crystal  symmetry  case  method  remark  result
a-Al2O3 with a surface OH coverage of 7.2 per nm²  -  reaction O-H* + Mo(PhEt)2 → O-Mo(PhEt)(PhEt·H)* (Mo(PhEt)2 = bis(ethylbenzene)molybdenum) at a full inhibitor layer of bis(dimethylamino)dimethylsilane (bound by SiMe2(NMe2)2 + H* → SiC4H12N* + C2H7N; 1.8 per nm²), less one molecule per cell,, supercell area 1.11 nm², p_gas = 10 Pa  transition-state theory on HSE06-D3(BJ)//r²SCAN+rVV10  not checked against measurements; an unconfirmed saddle; one patch of a glass that a learned potential made; the slab has a lower form; with estimated vibrations  log10 of the back-reaction rate constant in s⁻¹ at 250 °C 9.7
Cl/Si0.5Ge0.5(100)-(2×1) (one Cl per dimer atom) + 1.6 O(ads) per nm²  -  simulation cell with a 1.23 nm² cross-section parallel to the surface  rev-vdW-DF2//r²SCAN+rVV10  a rebuilt layer, which a real surface needn't reach; one random arrangement of the alloy; r2SCAN+rVV10 missed its lab check on level shifts  vacuum level shift relative to the unmodified surface, referenced to the electrostatic potential deep in the slab 0.03 eV
diamond cubic Si  Fd-3m, #227  C(Si)–V(Si) pair, spin-polarized, total moment 0 μB at charge state 0 and 1 μB at charge state -1  DD-r²SCAN  the spin is unsure; may be a broken-symmetry spin state; such values missed their lab check  E_rel (q = 0, from the q = -1 geometry) 0.11 eV; Huang–Rhys factor for lattice relaxation after the charge-state change -1 → 0, evaluated in charge state 0 3.2; accepting-mode phonon energy ħΩ for charge state 0, along the 0/-1 configuration coordinate 34 meV; E_rel (q = -1, from the q = 0 geometry) 0.11 eV; Huang–Rhys factor for lattice relaxation after the charge-state change 0 → -1, evaluated in charge state -1 3.2; accepting-mode phonon energy ħΩ for charge state -1, along the 0/-1 configuration coordinate 35 meV
InGaZnO4 (amorphous, quench rate = 3 K/ps)  -  11 non-hydroxyl O atoms (those within 4 Å of the defect) at interstitial H (charge +1; as a hydroxyl; nearest metals Zn at 2.4 Å, Zn at 2.5 Å, In at 2.6 Å, In at 2.8 Å and Ga at 3.3 Å)  r2SCAN  not checked against measurements; a learned potential made the glass; without the cell's charged background, about 0.2 eV higher per unit of positive charge  initial-state contribution to the mean oxygen 1s binding-energy shift from the same atoms in the absence of the defect 0.13 eV
initially bare Al(111), after adsorbing 1.2 H per nm²  -  0.83 nm² cell  r²SCAN+rVV10  -  broken backbonds per supercell 0.0
reaction Ru(C2H5)Cp(CO)2* → Ru(C2H5)Cp(CO)* + CO* on Ru(0001) precovered with 1.3 (Cp) per nm²  -  1.59 nm² of surface per periodic cell  rev-vdW-DF2  this method missed its lab check on clean surfaces' barriers  forward barrier Ea,fwd, referenced to the adsorbed reactant 0.04 eV; TS energy vs. gas-phase reactant -2.70 eV; transition-state energy relative to that on the clean surface, both referenced to the gas phase -0.02 eV
hydroxyl-terminated monoclinic-phase HfO2(-111) carrying 2.3 singly coordinated and 2.3 bridging OH groups per nm², after 4.6 OH groups per nm² were each replaced by one F  -  simulation cell with a 1.31 nm² cross-section parallel to the surface  r²SCAN+rVV10  -  slab VBM vs. vacuum -7.36 eV; lowest unoccupied state of the slab, referenced to the vacuum level -2.48 eV
a-SiO2 with a surface OH coverage of 4.1 per nm²  -  reaction O-[C4H12NSi]* + MoOCl4 → O-MoCl4(O[C4H12NSi])* at a full inhibitor layer of bis(dimethylamino)dimethylsilane (bound by SiMe2(NMe2)2 + H* → SiC4H12N* + C2H7N; 2.1 per nm²), less one molecule per cell,, supercell area 1.45 nm², p_gas = 10 Pa  transition-state theory on rev-vdW-DF2//r²SCAN+rVV10  not checked against measurements; one patch of a glass that a learned potential made; the adsorbed precursor is ionized, so this holds only at about one per cell; the product can fall back, so it assumes a further step that takes 1 s; the reference layer relaxed to a lower form; the slab has a lower form; with estimated vibrations  log10 of the site-normalised net rate (s⁻¹) at 250 °C, parallel reactions not considered -15.6; log10 of the site-normalised net rate (s⁻¹) at 400 °C, parallel reactions not considered -14.3; log10 of the site-normalised net rate (s⁻¹) at 550 °C, parallel reactions not considered -14.0
one C atom interacting with a free-standing 1H-WS2 monolayer containing one V_S on its top face  -  -  r²SCAN+rVV10  bonds of the sheet break open; only between two bound sites, not for getting free  zero-point correction to the barrier to pass through the sheet from where it lands (from above) -0.02 eV
zinc-blende InP  F-43m  Co on In's site, charge -1, 3 unpaired electrons, no free-carrier scattering  r²SCAN + T-matrix and Boltzmann transport  this method missed its lab check on dopants that give free carriers; the defect's scattering is probably a little low; leaves out scattering by the defect's spin or reorientation  defect concentration nd that lowers κL by 10% at 300 K 1e+19 cm⁻³; defect concentration nd that lowers κL by 50% at 300 K 1.4e+20 cm⁻³
orthorhombic B2CaIr2  Fddd, #70  r2SCAN-optimized geometry with lattice parameters a < b < c  HSE06 + Boltzmann transport with a constant mean free path  the same calculation in r2SCAN missed its lab check; the mean Hall coefficient's sign depends on the scattering that is assumed; so anisotropic that a polycrystal's value can lie far from the mean  295 K ordinary Hall coeff. (low field, B along a, − for electrons, + for holes) 16.7 ×10⁻¹⁰ m³/C; ordinary RH (B ∥ b, B → 0, 295 K) 7.27 ×10⁻¹⁰ m³/C; low-field ordinary Hall coefficient RH at 295 K for B ∥ c -15.4 ×10⁻¹⁰ m³/C; ordinary ⟨RH⟩ (295 K, B → 0, orientation average) 2.88 ×10⁻¹⁰ m³/C
monoclinic Ga2O3  -  Al(Ga)–Si(Ga) pair, charge +1, on the Ga site with 6 O at 1.94 to 2.07 Å and the Ga site with 4 O at 1.84 to 1.87 Å, atom: Al with 6 O at 1.87 to 2.00 Å, part of the defect  r2SCAN  -  Al Bader charge q (ground state) 2.53 e
monoclinic ZrO2  P21/c  C on O's site next to Nb on Zr's site, charge -1, at a 4-fold site of O, C1 symmetry, local vibrational mode: the only one, mainly a stretch of Nb-C  RPBE at r²SCAN's lattice  its lab check passed, but had no case like this  ω_harm 873 cm⁻¹
single Ni atom on freestanding 1T-HfSe2 monolayer with two Se vacancies at nearest sites on opposite faces  -  -  r²SCAN+rVV10  not checked against measurements; the empty opening is metastable  ΔE‡ for passage through the sheet, relative to the landing site 1.19 eV
CH3C(ads) → CH3(ads) + C(ads) on Mo(110)  -  -  rev-vdW-DF2  this method missed its lab check  forward barrier Ea,fwd, referenced to the adsorbed reactant 1.43 eV
gas-phase dissociative ionization e⁻ + ZnEtCl → ZnEt⁺ + Cl + 2 e⁻  -  -  PBE0-D3(BJ)//ωB97X-D3(BJ)  not checked against measurements  0 K thermochemical limit for the reaction 11.55 eV